First-principles data

Co [No. 194], triangular Co island of 15 atoms on the (0001) surface, non-reconstructed, single atomic layer continuing the substrate stacking, 6×6 surface unit cell, A-step terminated (square microfacets) by DFT (PBEsol) → WF 4.52 eV